According to DFT-PBE, N2O2VY2 (P-6m2) (at 2.5 GPa) has a total magnetic moment per atom of 0.1 μB per atom.

At the PBE+U level, CoF6RhTl (P42nm) shows a unit cell dimension a of 5.264 Å and a lattice constant c of 9.956 Å.